At the r2SCAN level, Sc₃PN [#63] shows a compression modulus of 123 GPa.
At the r2SCAN level, the (001) surface of Zr5BN4 [I4/m] (remark: on (001), O next to Zr, H to B and Zr) shows an E_a(H₂O* dissociation, r2SCAN) of 0.25 eV, a r2SCAN dissociative adsorption energy of H₂O (adjacent fragments) of -1.68 eV and a H₂O dissociation TS energy (r2SCAN) of -0.507 eV.